First-principles data

Within harmonic transition-state theory on r2SCAN+rVV10//rev-vdW-DF2, the reaction Si2H6* → SiH3SiH2* + H* on Rh(211) precovered with 5.6 Cl per nm² (1.07 nm² cell) (remark: the same calculation in rev-vdW-DF2 missed its lab check on clean surfaces' barriers; the saddle has no imaginary mode on a rigid slab; the saddle is mainly another motion than the bond's breaking; the slab's lower magnetic state isn't used) is found to have a log10 of the reactive sticking coefficient at 300 °C, neglecting site blocking by the layer of -1.1.
Within harmonic transition-state theory on RPBE//rev-vdW-DF2, the reaction Ru(Me-amd)2(CO)2* → Ru(Me-amd)2(CO)* + CO* on Ru(0001) precovered with 3.8 NH per nm² (1.59 nm² cell, Me-amd: N,N'-dimethylacetamidinate) (remark: may be too fast, as any rise to the separated fragments isn't counted) is found to have a log10 of the reactive sticking coefficient at 300 °C, neglecting site blocking by the layer of -19.7.
Within harmonic transition-state theory on RPBE//rev-vdW-DF2, bond cleavage in CH3CH2I* to yield CH3CHI* and H* on Ir(111) with an acetylacetonate adlayer of 3.1 ligands nm⁻² (1.61 nm² cell, acac: acetylacetonate) (remark: the layer has a lower arrangement that the search missed; the layer rearranges into a higher form than its reference, and a lower one may exist; the search may have missed a lower arrangement of the layer) is found to have a log10 of the reactive sticking coefficient at 300 °C, neglecting site blocking by the layer of -34.9.
Within harmonic transition-state theory on r2SCAN+rVV10//rev-vdW-DF2, the reaction CH3CH2I* → CH3CHI* + H* on Mo(110) precovered with 5.3 Br per nm² (1.12 nm² cell) (remark: the same calculation in rev-vdW-DF2 missed its lab check on clean surfaces' barriers; the layer rearranges into a higher form than its reference, and a lower one may exist; the path may rise further; any barrier to entering the layer is left out; only an estimate, as no saddle converged; further bonds break past the saddle) is found to have a log10 of the reactive sticking coefficient at 300 °C, neglecting site blocking by the layer of -12.9.